Zn4SnSiO8 (space group C2/m, no. 12) | GGA-PBEsol | electron effective mass m* 0.25 mₑ
CaTiO3 (space group Amm2) | RPBE | electron effective mass m* 0.84 mₑ
B3P2As (space group Imm2, no. 44) | SCAN (remark: doubtful) | electron effective mass m* 0.30 mₑ
MgCdSn2O6 (space group R3) | PBE+D3(BJ) | electron effective mass m* 0.21 mₑ